BaAlTaO5 (#15) by r2SCAN shifted to the HSE06 gap -> RI (long-wavelength limit) 1.91, electronic contribution to the dielectric constant 3.63, refractive index n (λ = 589 nm) 1.94, double refraction at long wavelengths 0.032, birefringence (λ = 589 nm) 0.035, constringence 37
CsK3Cd2Pb2 (#6) by r2SCAN shifted to the HSE06 gap with spin–orbit coupling -> RI (long-wavelength limit) 3.64, electronic contribution to the dielectric constant 13.3, refractive index n (λ = 589 nm) 3.34, double refraction at long wavelengths 0.893, birefringence (λ = 589 nm) 1.473, direct absorption edge (α = 1 μm⁻¹) 0.64 eV
CmI3 (#148) by r2SCAN+rVV10 shifted to the HSE06 gap -> RI (long-wavelength limit) 2.04, electronic contribution to the dielectric constant 4.18, refractive index n (λ = 589 nm) 2.11, double refraction at long wavelengths 0.032, birefringence (λ = 589 nm) 0.041, constringence 21
Ba2Cd2Sb3 (C2/m) by r2SCAN+rVV10 shifted to the HSE06 gap -> RI (long-wavelength limit) 3.58, electronic contribution to the dielectric constant 12.8, refractive index n (λ = 589 nm) 4.19, double refraction at long wavelengths 0.260, birefringence (λ = 589 nm) 0.750, direct absorption edge (α = 1 μm⁻¹) 0.55 eV
BaPdTe (#187) by r2SCAN+rVV10 shifted to the HSE06 gap -> RI (long-wavelength limit) 3.19, electronic contribution to the dielectric constant 10.1, refractive index n (λ = 589 nm) 3.74, double refraction at long wavelengths 0.554, birefringence (λ = 589 nm) 0.647, direct absorption edge (α = 1 μm⁻¹) 0.81 eV
ZnAu2(SO4)4 (#43) by r2SCAN shifted to the HSE06 gap -> RI (long-wavelength limit) 1.87, electronic contribution to the dielectric constant 3.49, refractive index n (λ = 589 nm) 1.94, double refraction at long wavelengths 0.274, birefringence (λ = 589 nm) 0.348, constringence 14
MgTiRhIn (#216) by r2SCAN shifted to the HSE06 gap -> RI (long-wavelength limit) 4.61, electronic contribution to the dielectric constant 21.3, refractive index n (λ = 589 nm) 5.04, direct absorption edge (α = 1 μm⁻¹) 1.64 eV, computed excess of the optical onset over the energy gap 0.84 eV, direct absorption edge (α = 10 μm⁻¹) 1.72 eV
RhPSe (#61) by r2SCAN shifted to the HSE06 gap -> RI (long-wavelength limit) 3.93, electronic contribution to the dielectric constant 15.5, refractive index n (λ = 589 nm) 5.32, double refraction at long wavelengths 0.035, birefringence (λ = 589 nm) 0.300, direct absorption edge (α = 1 μm⁻¹) 1.92 eV
C15H11NOS2 (P-1) by r2SCAN+rVV10 shifted to the HSE06 gap -> RI (long-wavelength limit) 1.93, electronic contribution to the dielectric constant 3.74, refractive index n (λ = 589 nm) 2.04, double refraction at long wavelengths 0.553, birefringence (λ = 589 nm) 0.696, constringence 9.7
LiCeAgSe3 (P21/m) by r2SCAN shifted to the HSE06 gap -> RI (long-wavelength limit) 3.68, electronic contribution to the dielectric constant 13.5, refractive index n (λ = 589 nm) 2.83, double refraction at long wavelengths 0.215, birefringence (λ = 589 nm) 0.859, direct absorption edge (α = 1 μm⁻¹) 0.84 eV
Cr3B7O13I boracite by r2SCAN+U shifted to the HSE06 gap -> RI (long-wavelength limit) 1.85, electronic contribution to the dielectric constant 3.41, refractive index n (λ = 589 nm) 1.87, constringence 45, direct absorption edge (α = 1 μm⁻¹) 3.92 eV, computed excess of the optical onset over the energy gap 0.08 eV
CoTaS4 (#31) by r2SCAN+rVV10 shifted to the HSE06 gap -> RI (long-wavelength limit) 4.02, electronic contribution to the dielectric constant 16.2, refractive index n (λ = 589 nm) 4.07, double refraction at long wavelengths 1.714, birefringence (λ = 589 nm) 1.619, direct absorption edge (α = 1 μm⁻¹) 0.51 eV
BiGaSnO5 (#15) by r2SCAN shifted to the HSE06 gap with spin–orbit coupling -> RI (long-wavelength limit) 2.18, electronic contribution to the dielectric constant 4.74, refractive index n (λ = 589 nm) 2.28, double refraction at long wavelengths 0.097, birefringence (λ = 589 nm) 0.100, constringence 15
Cs5AcO4 (C2/m) by r2SCAN+rVV10 shifted to the HSE06 gap -> RI (long-wavelength limit) 1.97, electronic contribution to the dielectric constant 3.89, refractive index n (λ = 589 nm) 2.07, double refraction at long wavelengths 0.102, birefringence (λ = 589 nm) 0.139, direct absorption edge (α = 1 μm⁻¹) 3.01 eV
CaSbS2I (#12) by r2SCAN+rVV10 shifted to the HSE06 gap -> RI (long-wavelength limit) 2.60, electronic contribution to the dielectric constant 6.78, refractive index n (λ = 589 nm) 2.88, double refraction at long wavelengths 0.299, birefringence (λ = 589 nm) 0.478, direct absorption edge (α = 1 μm⁻¹) 1.95 eV
LiUBrF4 (#12) by r2SCAN+U shifted to the HSE06 gap -> RI (long-wavelength limit) 1.65, electronic contribution to the dielectric constant 2.73, refractive index n (λ = 589 nm) 1.68, double refraction at long wavelengths 0.148, birefringence (λ = 589 nm) 0.168, constringence 31
RhGeTe (#14) by r2SCAN shifted to the HSE06 gap -> RI (long-wavelength limit) 4.56, electronic contribution to the dielectric constant 20.8, refractive index n (λ = 589 nm) 4.82, double refraction at long wavelengths 0.684, birefringence (λ = 589 nm) 0.922, direct absorption edge (α = 1 μm⁻¹) 1.03 eV
Rb4CuZn3F12 (#139) by r2SCAN shifted to the HSE06 gap -> RI (long-wavelength limit) 1.50, electronic contribution to the dielectric constant 2.25, refractive index n (λ = 589 nm) 1.51, double refraction at long wavelengths 0.012, birefringence (λ = 589 nm) 0.013, constringence 84
NaNi2CoF8 (#65) by r2SCAN+U shifted to the HSE06 gap -> RI (long-wavelength limit) 1.60, electronic contribution to the dielectric constant 2.56, refractive index n (λ = 589 nm) 1.65, double refraction at long wavelengths 0.073, birefringence (λ = 589 nm) 0.080, direct absorption edge (α = 1 μm⁻¹) 2.92 eV
PuTiO5 (#12) by r2SCAN shifted to the HSE06 gap -> RI (long-wavelength limit) 2.44, electronic contribution to the dielectric constant 5.95, refractive index n (λ = 589 nm) 2.67, double refraction at long wavelengths 0.419, birefringence (λ = 589 nm) 0.698, direct absorption edge (α = 1 μm⁻¹) 2.61 eV
SrCaZnSbP (#36) by r2SCAN+rVV10 shifted to the HSE06 gap -> RI (long-wavelength limit) 2.99, electronic contribution to the dielectric constant 8.92, refractive index n (λ = 589 nm) 3.68, double refraction at long wavelengths 0.217, birefringence (λ = 589 nm) 0.394, direct absorption edge (α = 1 μm⁻¹) 1.92 eV
KPbDyBr6 (#163) by r2SCAN+rVV10 shifted to the HSE06 gap -> RI (long-wavelength limit) 1.88, electronic contribution to the dielectric constant 3.55, refractive index n (λ = 589 nm) 1.94, double refraction at long wavelengths 0.050, birefringence (λ = 589 nm) 0.059, constringence 22
Cs2HgPtCl6 (#139) by r2SCAN+rVV10 shifted to the HSE06 gap -> RI (long-wavelength limit) 2.08, electronic contribution to the dielectric constant 4.31, refractive index n (λ = 589 nm) 2.31, double refraction at long wavelengths 0.353, birefringence (λ = 589 nm) 0.737, direct absorption edge (α = 1 μm⁻¹) 2.48 eV
C6H8I4N4Pb (#15) by r2SCAN+rVV10 shifted to the HSE06 gap -> RI (long-wavelength limit) 2.15, electronic contribution to the dielectric constant 4.64, refractive index n (λ = 589 nm) 2.36, double refraction at long wavelengths 0.258, birefringence (λ = 589 nm) 0.335, direct absorption edge (α = 1 μm⁻¹) 2.66 eV
AgInHfTe3 (#63) by r2SCAN+rVV10 shifted to the HSE06 gap -> RI (long-wavelength limit) 4.26, electronic contribution to the dielectric constant 18.1, refractive index n (λ = 589 nm) 4.42, double refraction at long wavelengths 0.477, birefringence (λ = 589 nm) 0.764, direct absorption edge (α = 1 μm⁻¹) 0.57 eV
C15H11N3O3 (Cc) by r2SCAN+rVV10 shifted to the HSE06 gap -> RI (long-wavelength limit) 1.91, electronic contribution to the dielectric constant 3.64, refractive index n (λ = 589 nm) 2.03, double refraction at long wavelengths 0.572, birefringence (λ = 589 nm) 0.776, direct absorption edge (α = 1 μm⁻¹) 2.72 eV
Li4Mn(BO3)2 (#58) by r2SCAN+U shifted to the HSE06 gap -> RI (long-wavelength limit) 1.64, electronic contribution to the dielectric constant 2.70, refractive index n (λ = 589 nm) 1.66, double refraction at long wavelengths 0.065, birefringence (λ = 589 nm) 0.068, constringence 58
C17H15NO (#2) by r2SCAN+rVV10 shifted to the HSE06 gap -> RI (long-wavelength limit) 1.84, electronic contribution to the dielectric constant 3.38, refractive index n (λ = 589 nm) 1.91, double refraction at long wavelengths 0.339, birefringence (λ = 589 nm) 0.420, constringence 15
BaSnO3 (#15) by r2SCAN shifted to the HSE06 gap -> RI (long-wavelength limit) 1.88, electronic contribution to the dielectric constant 3.52, refractive index n (λ = 589 nm) 1.91, double refraction at long wavelengths 0.042, birefringence (λ = 589 nm) 0.045, constringence 36 [experiment: BaSnO3 (Pm-3m): electronic permittivity = 3.39 (single crystal, 298 K, melt-grown, ellipsometry); BaSnO3 (cubic perovskite, Pm-3m): refractive index = 1.94 (single crystal, at 1000 nm)]
Y4Te3Se4 (#12) by r2SCAN+rVV10 shifted to the HSE06 gap -> RI (long-wavelength limit) 2.76, electronic contribution to the dielectric constant 7.60, refractive index n (λ = 589 nm) 3.14, double refraction at long wavelengths 0.183, birefringence (λ = 589 nm) 0.437, direct absorption edge (α = 1 μm⁻¹) 2.24 eV
ZnMn2SnO6 (#146) by r2SCAN+U shifted to the HSE06 gap -> RI (long-wavelength limit) 2.62, electronic contribution to the dielectric constant 6.84, refractive index n (λ = 589 nm) 3.11, double refraction at long wavelengths 0.006, birefringence (λ = 589 nm) 0.753, direct absorption edge (α = 1 μm⁻¹) 1.66 eV
C12H18Cu4I4N4 (#2) by r2SCAN+rVV10 shifted to the HSE06 gap -> RI (long-wavelength limit) 1.95, electronic contribution to the dielectric constant 3.81, refractive index n (λ = 589 nm) 2.01, double refraction at long wavelengths 0.148, birefringence (λ = 589 nm) 0.161, constringence 23